Computed values

r²SCAN gives BeGaSiN3 [P21] a conduction-band effective mass of 0.40 mₑ. r²SCAN+rVV10 gives LaBi4CrV5W3O32 [#1] a ρ_calc of 6.64 g/cm³, an energy relative to competing phases of 53 meV per atom and a cohesive energy of the solid of 5.73 eV/atom. GW (G0W0@r²SCAN) predicts that KB5C [#129] has a calculated band gap of 2.12 eV. r²SCAN predicts that YI [P-6m2] has a bulk modulus of 51 GPa. r²SCAN gives Mn2Al5 [#63] (remark: the magnetic order is undecided) a magnetic moment of 0.05 μB/atom. r²SCAN gives RbSc3O5 [Cmcm] a ρ_calc of 3.73 g/cm³ and a cohesive energy of the solid of 6.42 eV/atom. r²SCAN gives a neutral V(Si) center in Fe3NiSi4 [#146] a vacancy formation energy of the most electronegative element of 1.89 eV and a change in net magnetic moment per vacancy of 4 μB. r²SCAN predicts that the (001) surface of CsLaTh2O6 [C2/m] has an ionisation potential from a semi-local functional of 1.96 eV and an electron affinity at the semilocal level of -1.36 eV. r²SCAN+rVV10 predicts that TbLuBr3 [#12] has an elastic shear modulus of 18 GPa and an elastic modulus of 45 GPa. r²SCAN gives Pb2Zr11N10 [R-3m] a magnetic moment of 0.00 μB/atom. r²SCAN gives PbMg2O4 [#62] a ρ_calc of 6.39 g/cm³, an energy relative to competing phases of 128 meV per atom and a cohesive energy of the solid of 4.52 eV/atom. r²SCAN+rVV10 predicts that MgTe [#205] has a calculated band gap of 2.12 eV. Experiment gives MgTe (zincblende, F-43m) a band gap of 3.4 eV (direct, low temperature). r²SCAN gives TaRu8Rh19 [#156] an atomic volume of 13.8 Å^3/atom. HSE06 predicts that SrCuP [#194] has a calculated band gap of 0.35 eV. r²SCAN predicts that Mg2AlNbO6 [#146] has an atomic volume of 10.2 Å^3/atom. r²SCAN gives NiZn6Al6Ge4P12 [#217] a ρ_calc of 3.65 g/cm³, an energy relative to competing phases of 200 meV per atom and a cohesive energy of the solid of 3.40 eV/atom. r²SCAN gives CuRhZrS4 [#91] a magnetic moment of 0.00 μB/atom. r²SCAN gives Cs2W3O8F4 [#5] an E_f of -2.61 eV/atom. HSE06 predicts that Cd3(SH)S2Cl [#31] has a calculated smallest direct band-gap energy Eg,dir of 2.88 eV and a calculated band gap including spin-orbit coupling of 2.87 eV. r²SCAN predicts that YCoSi [P4/nmm] has an E_f of -0.71 eV/atom. r²SCAN+rVV10 predicts that the (10-17) surface of CsTbS2 [R-3m] has an E_surf of 0.54 J m⁻². r²SCAN+rVV10 predicts that KSi2 [#164] has an atomic volume of 25.1 Å^3/atom. r²SCAN gives the (001) face of Sr6In2NF [#139] an E_surf of 0.58 J m⁻². r²SCAN+rVV10 predicts that Sn2W8Se11S12 [#147] has a magnetic moment of 0.00 μB/atom.